{"compound": "cubic CaZrO3", "system": "pressure: 3 GPa", "method": "PBEsol", "lowest zone-center optical phonon frequency (negative if imaginary) [cm⁻¹]": -184.2}
{"compound": "layered perovskite Li2SrTa2O7", "space_group": "I4/mmm, #139", "method": "PBEsol", "lowest zone-center optical phonon frequency (negative if imaginary) [cm⁻¹]": 71.89, "one-third of the trace of the high-frequency dielectric tensor": 4.678, "polarization-averaged long-wavelength refractive index": 2.163, "birefringence (ne − no)": -0.105}
{"compound": "InGaSb2", "space_group": "Cm", "method": "MACE-MPA-0 (machine-learned potential)", "lowest zone-center optical phonon frequency (negative if imaginary) [cm⁻¹]": 39.80}
{"compound": "Ca2ZnN2", "space_group": "I4/mmm, #139", "method": "PBE", "lowest zone-center optical phonon frequency (negative if imaginary) [cm⁻¹]": 154.6}